First-principles data

PBEsol run on hexagonal zirconium tungsten germanide (ZrWGe) (P6̄2m), on the lattice of TiWGe finished: bulk resistivity at room temperature = 84.5 uOhm cm
PBEsol run on orthorhombic titanium germanide (TiGe₂) (Fddd), on the lattice of TiSi2 finished: bulk resistivity at room temperature = 9.2 uOhm cm; vs experiment: unstrained TiGe2 (Fddd): resistivity 20 μΩ cm